Simulation summary

compound & functional & spacing [Å] \\
\hline
Ag(111) on Hf-terminated SrHfO$_3$(010) & r2SCAN+rVV10 & 2.46 \\
Pb(111) on PbF$_2$(111) & r2SCAN+rVV10 & 2.82 \\
K(110) on Sr-terminated SrHfO$_3$(101) & r2SCAN+rVV10 & 2.68 \\
Cu3Au(111) on YOF(0001) (rhombohedral oxyfluoride structure) & r2SCAN+rVV10 & 2.71 \\
Ru(0001) on quartz-type SiO$_2$(0001) & r2SCAN+rVV10 & 3.38 \\
RuAl(110) on baddeleyite-type ZrO$_2$($\bar{1}$11) & r2SCAN+rVV10 & 1.35 \\
Pt(111) on Li$_2$CO$_3$(001) & r2SCAN+rVV10 & 2.69 \\
Ta(110) on anatase-type TiO$_2$(001) & r2SCAN+rVV10 & 1.17 \\